[PBEsol on HSE06 geometries] 4H-SiC [P63mc], Ti on Si's site next to interstitial C, 4H polytype, charge -1, spin 1/2, on the quasi-cubic site of Si, about Cs symmetry, nucleus: Ti with 5 C at 1.91 to 2.09 Å, part of the defect, 1.91 Å from the atom with the most spin: atomic spin population (Voronoi partitioning) = 0.164 electrons
[hybrid DFT (HSE06)] monoclinic hafnium dioxide [P2_1/c], Sr_{Hf}-H_{i}, charge 0, spin 1/2, about C1 symmetry, nucleus: Hf with 7 O at 2.02 to 2.44 Å, 2.03 Å from the atom with the most spin (remark: this charge is never the stable one): atomic spin population (Voronoi partitioning) = -0.015 electrons, N_s↑ − N_s↓ in the atom's PAW sphere = -0.001 electrons, p-projected spin magnetization within the atom's PAW sphere = -0.001 electrons, d-orbital spin population in the atom's PAW sphere = -0.015 electrons
[PBEsol on HSE06 geometries] gallium(III) phosphide, point defect Li_{Ga}, charge -1, spin 1/2, about C3v symmetry, nucleus: P with 3 Ga at 2.34 Å and 1 Li at 2.54 Å, with the most spin: atomic spin population (Voronoi partitioning) = 0.251 electrons
[DD-PBE0 on HSE06 geometries] ordered Hf0.5Zr0.5O2 [Pc], La_{Hf}-Ti_{Hf}, polar orthorhombic phase, Hf and Zr in alternate (001) planes, charge 0, spin 1/2, about C1 symmetry, nucleus: Zr with 7 O at 2.03 to 2.29 Å, 2.26 Å from the atom with the most spin (remark: a lower, rearranged state exists): atomic spin population (Voronoi partitioning) = -0.005 electrons
[hybrid DFT (HSE06)] germanium, Si_{Ge}-H_{i}, at the measured lattice, charge 0, spin 1/2, about C3v symmetry, nucleus: Ge with 1 H at 1.74 Å and 3 Ge at 2.41 to 2.42 Å, with the most spin (remark: this charge is never the stable one; probably depends on the cell's size): atomic spin population (Voronoi partitioning) = 0.216 electrons, N_s↑ − N_s↓ in the atom's PAW sphere = 0.023 electrons, p-projected spin magnetization within the atom's PAW sphere = 0.136 electrons, d-orbital spin population in the atom's PAW sphere = -0.001 electrons
[DD-PBE0 on HSE06 geometries] monoclinic zirconium oxide, Nb_{Zr}-V_{O}, charge -1, spin 1, on the O site with 4 Zr at a mean 2.21 Å, about C1 symmetry, nucleus: Nb with 6 O at 2.12 to 2.27 Å, part of the defect and with the most spin: atomic spin population (Voronoi partitioning) = 1.442 electrons
[PBEsol on HSE06 geometries] β-silicon nitride, C_{Si}-Ti_{Si}, charge -1, spin 1/2, about Cs symmetry, nucleus: Ti with 5 N at 1.93 to 2.42 Å, part of the defect and with the most spin: atomic spin population (Voronoi partitioning) = 0.705 electrons
[PBEsol on HSE06 geometries] gallium(III) arsenide, N_{As}-O_{As}, charge 0, spin 1/2, about Cs symmetry, nucleus: Ga with 1 N at 2.03 Å and 3 As at 2.48 to 2.50 Å, 3.38 Å from the atom with the most spin (remark: this charge is never the stable one): atomic spin population (Voronoi partitioning) = 0.015 electrons
[hybrid DFT (HSE06)] hexagonal La2O3 [P-3m1], Al on La's site next to N on O's site, charge +2, spin 1/2, on the O site with 4 La at a mean 2.39 Å, about C1 symmetry, nucleus: La with 7 O at 2.39 to 2.75 Å, 5.42 Å from the atom with the most spin: atomic spin population (Voronoi partitioning) = 0.001 electrons
[PBEsol on HSE06 geometries] zinc-blende SiGe [F-43m], Co on Si's site, an ordered alloy, charge -1, spin 1, about Cs symmetry, nucleus: Co with 4 Ge at 2.36 to 2.41 Å, part of the defect and with the most spin: atomic spin population (Voronoi partitioning) = 1.355 electrons
[r²SCAN on HSE06 geometries] monoclinic gallia, Al_{Ga}-Ti_{Ga}, charge 0, spin 1/2, on the Ga site with 6 O at a mean 2.00 Å and the Ga site with 6 O at a mean 2.00 Å, about C1 symmetry, nucleus: Ga with 4 O at 1.83 to 1.87 Å, 3.29 Å from the atom with the most spin: atomic spin population (Voronoi partitioning) = 0.004 electrons